DFT results

Formula & Space group & Case & Functional & Remark & Result & experimental value \\
\hline
WNbSSe$_{3}$ & Pm, monoclinic & Cl on the Se site (ClSe) (site 1 of 6), doped with 16.7% chlorine & PBE+D3(BJ) & doubtful & electronic density of states near the Fermi level (within about 0.4 eV) 0.273 states/eV per atom & - \\
GeTiO$_{3}$ & R-3, rhombohedral & 2D form, 1-layer-thick film & LDA & - & cleaving energy 0.28 J/m2 & - \\
4Hc-TaSe$_{2}$ & - & 2D form, 3-layer slab & rev-vdW-DF2 & - & electronic density of states near the Fermi level (within about 0.2 eV) 0.782 states/eV per atom & - \\
LiBi2 & Cmcm & (010) surface, 15.3 Å film & rVV10 & - & workfunction 4.07 eV & - \\
Na8TiSn3O12 & C2 & - & PW91 & doubtful: it includes the strain energy of another functional's geometry & alloy formation enthalpy from the C2/c parent compounds Na$_{2}$TiO$_{3}$ and Na$_{2}$SnO$_{3}$ 12.58 meV atom⁻¹ & - \\
TaAsCl & R3m, rhombohedral & - & LDA & - & formation energy -0.64 eV atom⁻¹ & - \\
Si$_{3}$GeSn$_{2}$ & P3m1, trigonal & - & PBEsol & - & electronic density of states near the Fermi level (within about 0.4 eV) 0.093 states/eV per atom & - \\
alpha-PbCsI$_{3}$ & Pm-3m, cubic & - & r2SCAN & - & electron band mass 0.18 mₑ & - \\
Mo & Im-3m & Sn substituting for Mo, 1 in 32 & PET-OMAD-S (machine-learned potential) & - & substitution energy E$_{sub}$ 0.62 eV & - \\
CaPbB4C4 & I422 & - & SevenNet-0 (machine-learned potential) & - & arithmetic mean of the Voigt and Reuss shear moduli 38.87 GPa; Young's modulus E in the Hill approximation 103.5 GPa; maximum phonon frequency at Γ (simulation cell) 1380 1/cm; ν (Hill average) 0.332; polycrystalline longitudinal sound velocity 5.640 km s⁻¹; aggregate shear-wave velocity V$_{S}$ 2.831 km s⁻¹ & - \\
MgSrSe$_{2}$ & P4/mmm, tetragonal & - & revTPSS & doubtful: it includes the strain energy of another functional's geometry & formation energy -1.62 eV atom⁻¹ & - \\
Sn$_{3}$Cd$_{2}$O$_{8}$ & C2/m, monoclinic & (100) surface plane, 10.6 Å thick film & r2SCAN & - & EA 4.30 eV & - \\
TiVO4 & I-4m2 & (100) surface, 5.7 Å film & PBE & - & magnetic moment per atom 0.13 μB per atom & - \\
VSe2 & P-3m1 & sheet, 1 layer & PBE+D3(BJ) & not the ground state & average nearest-neighbor distance 2.476 angstrom; thickness t measured between outermost atomic centres 3.177 angstrom; a-axis length 3.289 angstrom & - \\
CuPt-ordered InGaAs2 & R3m & (11-20) surface, 8.3 Å film & HSE06 & - & E$_{vac}$ − E$_{VBM}$ 5.32 eV & - \\
SnZrS$_{4}$ & P2/m, monoclinic & 2D form, 1-layer-thick film & PBE+D3(BJ) & - & E$_{vac}$ − E$_{VBM}$ 6.53 eV & - \\
ScAuO$_{2}$ & R-3m, rhombohedral & Sn on the Sc site (SnSc), 1 of 7 replaced & PBEsol & - & a-axis length 3.249 angstrom; c-axis length 18.23 angstrom; average bond length at the dopant site (6 nearest neighbors) 2.203 angstrom; lattice volume change on a per-atom basis 2.213 % & - \\
GaIn$_{3}$N$_{4}$ & P-43m, cubic & - & PBE0 & doubtful: it includes the strain energy of another functional's geometry & alloy formation enthalpy from the F-43m parent compounds InN and GaN 33.69 meV atom⁻¹ & - \\
Sn$_{2}$GeSe$_{6}$ & P-31m, trigonal & 2D form, 1-layer-thick film & PBE+D3(BJ) & - & average nearest-neighbor distance 2.619 angstrom; thickness t measured between outermost atomic centres 3.137 angstrom; a-axis length 6.498 angstrom & - \\
zincblende AlP & - & - & HSE06 & - & calculated widest gap in the density of states around E$_{F}$ 2.332 eV; calculated ε(lowest unoccupied) − ε(highest occupied) 2.332 eV & band gap = 2.45 eV (300 K, indirect) \\
Al$_{2}$GaInO$_{6}$ & P1, triclinic & neutral missing O atom (VO) (next to 2 Ga and 1 In), 30-atom cell, μ$_{i}$ = μ$_{i}$(pure element) & r2SCAN & - & ΔE$_{f}$ 3.16 eV & - \\
anhydrite (CaSO$_{4}$) & - & (001) surface plane, 14.0 Å thick film & LDA & - & calculated direct band gap 6.148 eV & - \\
RuAlBi$_{2}$O$_{6}$ & R-3, rhombohedral & - & SevenNet-l3i5 (machine-learned potential) & - & V/N 11.9 Å³ per atom & - \\
Fe & Fm-3m, cubic & (111) surface plane, 13.8 Å thick film & PBEsol & doubtful & average nearest-neighbor distance 2.365 angstrom; extent of the slab's atomic coordinates along the surface normal 11.67 angstrom; separation of the closest pair of atoms 2.336 angstrom & - \\
K4ZnAsP & R3m & - & PBEsol+D3(BJ) & doubtful & harmonic average of the effective mass of holes over crystal directions 2.357 mₑ & - \\
Co & Fm-3m & Ni substituting for Co, 1 in 27 & PBEsol & - & substitution energy E$_{sub}$ -0.03 eV & - \\
CaF$_{2}$ & Pmc2$_{1}$, orthorhombic & (010) surface plane, 4.2 Å thick film & r2SCAN & - & EA 2.41 eV & - \\
ScBS$_{3}$ & R-3c, rhombohedral & - & MACE-MPA-0 (machine-learned potential) & - & elastic modulus C$_{44}$ 29.12 GPa; maximum phonon frequency at Γ (simulation cell) 731.5 1/cm; ν (Hill average) 0.320; polycrystalline longitudinal sound velocity 6.649 km s⁻¹; aggregate shear-wave velocity V$_{S}$ 3.424 km s⁻¹; θ$_{D}$ from elastic constants 425.7 K & - \\
Zr3N2 & R-3c & (0001) surface, 10.4 Å film & PBEsol & - & average nearest-neighbor distance 2.165 angstrom; extent of the slab's atomic coordinates along the surface normal 9.461 angstrom; separation of the closest pair of atoms 2.042 angstrom & - \\
GeAlAsSe & P4/mmm, tetragonal & (110) surface plane, 11.0 Å thick film & PBE & - & electronic density of states near the Fermi level (within about 0.2 eV) 0.215 states/eV per atom & - \\
B20 CoSi & P213 & - & PBEsol & - & a-axis length 4.385 angstrom; D$_{calc}$ 6.854 g cm⁻³; average nearest-neighbor distance 2.297 angstrom; separation of the closest pair of atoms 2.297 angstrom & a = 4.444 Å (B20), density = 6.58 g/cm³ \\
WHfO$_{4}$ & P4/mmm, tetragonal & Y on the Hf site (YHf), 1 of 4 replaced & PBEsol & - & electronic density of states near the Fermi level (within about 0.4 eV) 0.541 states/eV per atom & - \\